Calculated properties

The (110) surface of CoN in F-43m (4.5 Å film) was studied in vdW-DF-cx, where its work function equals 5.0 eV.
The (001) surface of In in Im-3m (9.5 Å film) was studied in r2SCAN meta-GGA, where its work function equals 4.0 eV. Experimentally, In (phase not stated) has a work function of 4.12 eV (polycrystal or average over low-index faces).
The (010) surface plane of ScNb2VB4 in Amm2 (film thickness 5.0 Å) was studied in r2SCAN meta-GGA, where its work function equals 3.8 eV.
The (010) surface plane of ZrPtGe2 in Pmn2_1 (film thickness 12.5 Å) was studied in DFT (PBEsol), where its work function equals 3.9 eV.